Al3InMg2O8 in R-3m
functional: PBEsol
mean electron effective mass: 0.34 m_e